HSE06 gives Eu₄Zn₇CuGa₈ in I-42m, #121 (remark: not the ground state; doubtful: it includes the strain energy of another functional's geometry) an energy relative to the composition-weighted average of EuCu₂Ga₂ and EuZn₂Ga₂ in their P4/nmm forms of 4.569 meV per atom.